Computed values

- TaNb (space group P42/mmc), (211) surface: r2SCAN E_surf 2.53 J/m^2
- Rb3Li3Fe2F12 (space group Ia-3d): r2SCAN+U average volume per atom 14.6 Å^3/atom
- ilmenite cobalt titanium trioxide: r2SCAN+U calculated density 4.97 g/cm3, E_hull (compound itself excluded from the hull) -1 meV per atom [lab value: density = 5 g/cm³ (rhombohedral, 298 K)]
- Sc2Co3Ge (space group P63/mmc): r2SCAN calculated density 6.52 g/cm3, atomisation energy per atom 4.80 eV/atom, DOS at the Fermi level 0.507 per eV per atom
- B8FNSc6 (space group R3m, No. 160): r2SCAN ΔEf -1.26 eV/atom
- Ir4Li3Te12Zr2 (space group P2/m, No. 10): r2SCAN+D4 net spin moment 0.00 μ_B/atom
- O7SeV2 (space group P212121, No. 19): r2SCAN net spin moment 0.00 μ_B/atom
- NNaSn (space group P63mc, No. 186): r2SCAN+rVV10 ΔEf -0.22 eV/atom
- Mo2Si (space group I4/mcm, No. 140): r2SCAN net spin moment 0.00 μ_B/atom
- Co8Ir15Zn9 (space group P-6m2, No. 187): r2SCAN calculated density 15.37 g/cm3, E_hull (compound itself excluded from the hull) 57 meV per atom, atomisation energy per atom 5.01 eV/atom, DOS at the Fermi level 0.53 per eV per atom
- FePt (iron platinum) (space group I41/amd, No. 141), (101) surface plane: r2SCAN E_surf 1.91 J/m^2
- NaSr5Zn6O12 (space group P21), neutral O vacancy, O-rich: r2SCAN E_form 0.36 eV
- Al22BGdO48Si6 (space group Pm, No. 6): r2SCAN average volume per atom 9.5 Å^3/atom
- CsNdS2 (space group R-3m, No. 166): a fit to the RPA's screening (on r2SCAN's bands) reciprocal screening length 1.22 Å⁻¹
- AlSc12Se16 (space group P2/m, No. 10): r2SCAN ΔEf -1.83 eV/atom
- CaUO4 (calcium monouranate) (space group Fd-3m, No. 227): r2SCAN calculated density 7.48 g/cm3, atomisation energy per atom 6.44 eV/atom [lab value: CaUO4 (R-3m): density = 7.45 g/cm³]
- C2Na2Pd (space group P-3m1, No. 164): r2SCAN ΔEf -0.04 eV/atom
- Na2Si5Sr4Zn5 (space group R3m, No. 160): r2SCAN+rVV10 net spin moment 0.00 μ_B/atom
- Ba3F2Nb8O11 (space group I4/mmm, No. 139): r2SCAN average volume per atom 14.1 Å^3/atom
- LaO6Sc2Y (space group Pmc21, No. 26): PBE0 calculated smallest valence-to-conduction band separation at the same k-point 6.85 eV, calculated band gap including spin-orbit coupling 6.84 eV, calculated density 5.40 g/cm3, E_hull (compound itself excluded from the hull) 25 meV per atom
- SnO2 (tin(IV) oxide) (space group Pbca, No. 61): HSEsol calculated smallest valence-to-conduction band separation at the same k-point 3.28 eV, calculated band gap including spin-orbit coupling 3.28 eV, calculated density 6.78 g/cm3, E_hull (compound itself excluded from the hull) 61 meV per atom [lab value: SnO2 (P42/mnm): band gap = 3.64 eV, density = 6.95 g/cm³ (298 K); SnO2 (rutile, P42/mnm): band gap = 3.7 eV]
- Ba2O7Ra2 (space group P4/nmm, No. 129): HSE06 ΔEf -1.94 eV/atom
- Au3Co2Ta3 (space group P2/m, No. 10): r2SCAN shear modulus 49 GPa, E-modulus 136 GPa
- AsSTh (space group P4/nmm, No. 129): r2SCAN bulk elastic modulus 103 GPa
- HfO8Sn3 (space group P2, No. 3): r2SCAN+rVV10 calculated density 7.72 g/cm3, E_hull (compound itself excluded from the hull) 29 meV per atom, atomisation energy per atom 5.73 eV/atom
- boron carbide (B13C2), (12-32) surface plane: r2SCAN E_surf 2.95 J/m^2
- N18Zr17(0001) surface (space group R-3m, No. 166): r2SCAN (remark: on (0001), with the saddle 0.23 eV below the gas) r2SCAN E_act for surface dissociation of H2O (gas-phase initial state) 0.00 eV
- BaNb3O9RbTa2 (space group P4mm, No. 99): r2SCAN ΔEf -2.70 eV/atom
- Co2RuSc12Si2Sn (space group Immm, No. 71): r2SCAN (remark: the magnetic order is undecided) largest atomic magnetic moment 0.66 μB, saturation magnetisation μ_0M_s 0.00 T, absolute value of the spin polarization at EF 0.00 %, min(E_non-FM) − EFM -1 meV per magnetic atom
- BiMoO7V (space group P-1, No. 2): r2SCAN+rVV10 average volume per atom 12.6 Å^3/atom
- CdTiO3 (cadmium metatitanate) (space group R3c, No. 161): r2SCAN calculated density 6.12 g/cm3, E_hull (compound itself excluded from the hull) 30 meV per atom, atomisation energy per atom 5.37 eV/atom [lab value: CdTiO3 (orthorhombic, Pnma): density = 6.5 g/cm³ (298 K)]
- Zn2GeSiP4 (space group I-4): r2SCAN+rVV10 ΔEf -0.34 eV/atom